Cd4MgS4Se (space group R3m) by DFT-PBEsol → formation energy -0.8 eV atom⁻¹
ZrSnTe (space group P4/nmm) by DFT-PBEsol → formation energy -0.8 eV atom⁻¹